Simulation summary

| formula | space group | functional | remark | ΔH$_{mix}$ relative to TiGeO$_{4}$ (Cmmm) and ZrGeO$_{4}$ (Cmmm) [meV/atom] |
|---|---|---|---|---|
| ZrTiGe$_{2}$O$_{8}$ | Immm | WC | doubtful: it includes the strain energy of another functional's geometry | 5.796 |